At the r2SCAN-D4//ωB97X-D3(BJ) level, gaseous Mo(O)Et (name: ethyloxomolybdenum) (remark: not checked against measurements; a ground state's spin is unsure) shows an adiabatic ionization potential with rearrangement of the cation of 7.34 eV, an adiabatic EA of 0.77 eV and a vertical electron detachment energy of the anion of 0.82 eV. At the PBE0-D3(BJ)//ωB97X-D3(BJ) level, gaseous InCl2(OEt) (name: dichloro(ethoxo)indium) (remark: not checked against measurements; the ion is at best metastable) shows a first adiabatic ionization energy of 9.20 eV. According to B2GP-PLYP-D3(BJ)//ωB97X-D3(BJ), gaseous LaH (name: lanthanum monohydride) (remark: not checked against measurements) has a first adiabatic ionization energy of 5.56 eV. According to ωB97M-V//ωB97X-D3(BJ), gaseous GeH2I2 (name: diiodogermane) (remark: not checked against measurements) has an adiabatic ionization potential with rearrangement of the cation of 9.17 eV and an adiabatic EA of 1.59 eV.